First-principles data

r²SCAN run on Ti5C3Si2 [R-3m], W-for-Ti substitution (site 1 of 3), 1 in 20 finished: substitution energy E_sub = 1.43 eV
GGA-PBEsol run on Y2PtSi3 [P6/mmm], Zn-for-Si substitution, 1 in 12 finished: substitution energy E_sub = 0.82 eV
GGA-PBEsol run on CaRh2Si2 [I4/mmm], Ge-for-Si substitution, 1 in 10 finished: substitution energy E_sub = 0.46 eV
r²SCAN run on Ti5VN3 [Cmmm], O-for-N substitution (site 4 of 4), 1 in 12 finished: substitution energy E_sub = -1.49 eV
r²SCAN run on CdHg3Se4 [I-42m], Bi-for-Se substitution, 1 in 16 finished: substitution energy E_sub = 1.70 eV
GGA-PBEsol run on α-Sn [Fd-3m], Pb at a substitutional site, 1 in 32 finished: substitution energy E_sub = 0.41 eV
GGA-PBEsol run on cubic Laves phase PuIr2, La-for-Pu substitution, 1 in 8 finished: substitution energy E_sub = 0.10 eV
GAM run on Ni5GaAs [P4/mmm], Si substituting for As, 1 in 4 finished: substitution energy E_sub = -1.17 eV
GGA-PBEsol run on Ba5V5O14 [P-3m1], Nb-for-vanadium substitution (site 2 of 3), 1 in 5 finished: substitution energy E_sub = 0.32 eV
AM05 run on Y2ScAlO6 [P21/c], Lu substituting for Y, 1 in 8 (remark: doubtful: it includes the strain energy of another functional's geometry) finished: substitution energy E_sub = 0.28 eV
optB88-vdW run on NiGaF6 [R-3], Cd-for-Ga substitution, 1 in 4 (remark: doubtful: it includes the strain energy of another functional's geometry) finished: substitution energy E_sub = 2.98 eV
r²SCAN run on X2-Y2SiO5, Pb-for-Y substitution (6-fold site), 1 in 8 finished: substitution energy E_sub = 8.11 eV
HSE06 run on CaPbF6 [Fm-3m], In-for-Pb substitution, 1 in 4 (remark: doubtful: it includes the strain energy of another functional's geometry) finished: substitution energy E_sub = 1.78 eV
r²SCAN run on Sc2Pt5Ge [Pbam], Lu-for-Sc substitution, 1 in 8 finished: substitution energy E_sub = 0.06 eV
PET-OMat-S (machine-learned potential) run on MnFe2Al [Fm-3m], Zn substituting for Mn, 1 in 8 (remark: not the ground state) finished: substitution energy E_sub = 0.68 eV
r²SCAN run on zincblende CdTe, Pb-for-Cd substitution, 1 in 16 finished: substitution energy E_sub = 0.83 eV
r²SCAN run on Mg2Zn6S5Se3 [P3m1], Li-for-Zn substitution (site 3 of 6), 1 in 18 finished: substitution energy E_sub = 0.42 eV
HSE06 run on Sc2AgGa2 [C2/m], Zr-for-Sc substitution (next to 4 Ag and 6 Ga), 1 in 12 finished: substitution energy E_sub = 0.29 eV
r²SCAN run on φ-AgIn2, Zr-for-In substitution, 1 in 16 finished: substitution energy E_sub = -0.01 eV
HSE06 run on Cd3SnSe4 [I-42m], Tl-for-Sn substitution, 1 in 4 (remark: doubtful: it includes the strain energy of another functional's geometry) finished: substitution energy E_sub = 0.02 eV
PET-OMat-S (machine-learned potential) run on La6RhCo2 [P-31m], Y-for-La substitution, 1 in 18 finished: substitution energy E_sub = 0.05 eV
mBEEF run on Hf3Sn2S2Se8 [P-3m1], Sb-for-Sn substitution, 1 in 6 (remark: doubtful: it includes the strain energy of another functional's geometry) finished: substitution energy E_sub = 0.91 eV
r2SCAN+rVV10 run on 1T-TiS2 [P-3m1], As-for-Ti substitution, 1 in 9 finished: substitution energy E_sub = 4.84 eV
PET-OMat-S (machine-learned potential) run on PdSe2 [Pa-3], Y substituting for Pd, 1 in 8 finished: substitution energy E_sub = -2.39 eV